## K2NiO2 (I4/mmm), Ba substituting for K, under -1% of biaxial strain in the (001) plane, 1 in 10
PBEsol results
remark: doubtful
doped-site bond distance d_avg, averaged over the 5 nearest neighbours: 2.638 Å